Computed values

MACE-MPA-0 (machine-learned potential) run on Rb3CoH6 (Fm-3m) finished: V/N = 15.0 A^3/atom
r²SCAN+rVV10 run on WTiMo2Se8 (Pmm2), neutral Mo interstitial, 24-atom cell, from the pure elements finished: formation energy = 2.91 eV
r2SCAN run on CaRuBi2O8 (P2/m), neutral vacancy on the O sublattice (V_O) (site 1 of 3), pure-element reservoirs, 24-atom supercell finished: formation energy = 0.55 eV
GW (G0W0 from r²SCAN) run on InAl2N3 (Cc), (010)-oriented surface, 4.9 Å thick film finished: computed E_g (direct) = 2.759 eV
r2SCAN run on Sr3Mg4Au4 (Immm) finished: mean density of states in a window of roughly ±0.4 eV centred on E_F = 0.461 states/eV per atom
r²SCAN+SOC run on YPd6Cu6 (C2/m), Cd substituting for Pd (site 3 of 3), 1 in 12 (remark: doubtful: it includes the strain energy of another functional's geometry) finished: substitution energy E_sub = 0.11 eV
WC run on TlNiGaF6 (P312), neutral Li interstitial (Li_i), 27 atoms per supercell finished: M_tot per cell = 5 μB, highest spin magnetic moment among all atomic sites = 1.475 μB
r2SCAN run on InAu3Sn (Pmmn), (100)-oriented surface, 11.1 Å thick film finished: workfunction = 4.34 eV
PET-OMat-S (machine-learned potential) run on Ti6NbBi (Amm2), neutral vacancy on the Ti sublattice (V_Ti) (site 3 of 4), pure-element reservoirs, 32-atom supercell finished: formation energy = 1.59 eV
PBEsol+DMFT run on Ti2AgAu3Ga2 (P4mm) finished: largest lasting magnetic moment of any d shell in the paramagnetic regime = 0.553 μB, largest unscreened (instantaneous) d-shell local moment = 1.720 μB, effective mass enhancement = 1.430
SCAN run on La2PtPdP2 (P-6m2) finished: mean density of states in a window of roughly ±0.4 eV centred on E_F = 0.310 states/eV per atom
r2SCAN run on BiTeS (C2/m), (001)-oriented surface, 16.9 Å thick film finished: computed band gap E_g = 0.41 eV